Calculated properties

Crystal & Space group & Method & Result \\
\hline
tetragonal Pd₉Cu₂Te & P4/mmm & DFT-r2SCAN & size of the spin moment per palladium atom with spin-orbit interaction included 0.06 μB; total spin moment M_spin with spin–orbit coupling (SOC) 0.55 μB per formula unit \\
orthorhombic Co₂HfGe & Cmcm & DFT-r2SCAN & size of the spin moment per cobalt atom with spin-orbit interaction included 1.34 μB \\